AgCo7O8 (space group R-3m, no. 166) / PBE+U / net magnetic moment: 0.00 μB/atom
Fe3Co2Ni7 (space group P-4m2) / RPBE / net magnetic moment: 1.35 μB/atom
γ′-Ni4N, (110) biaxial strain, ε∥ = +1%, ε⊥ = 0 / PBEsol / net magnetic moment: 0.30 μB/atom
FeCoNiAl (space group P4mm, no. 99), [100], [001] shear strain component = +4.5% / LDA / net magnetic moment: 1.03 μB/atom
Mg3Tm (space group Pm-3m, no. 221) / PBEsol / net magnetic moment: 0.32 μB/atom
Fe2PtPd (space group I4/mmm, no. 139) / PBE / net magnetic moment: 1.67 μB/atom
CrNbO4 (space group I-4m2), -0.5% biaxial strain in the (110) plane / LDA+U / net magnetic moment: 0.50 μB/atom
MnS2 (space group Fd-3m, no. 227) / PBE / net magnetic moment: 0.95 μB/atom
PbRuO3 (space group Pm-3m, no. 221), pressure: 7.5 GPa / PBEsol / net magnetic moment: 0.20 μB/atom
CsYCrO4 (space group Pbcm) / PBE+U / net magnetic moment: 0.00 μB/atom
FePdCo2 (space group I4/mmm, no. 139), (001) biaxial strain, ε = -2.4% / PBEsol / net magnetic moment: 1.63 μB/atom
Cu2ZnSiO4 (space group P-3m1) / PBE / net magnetic moment: 0.00 μB/atom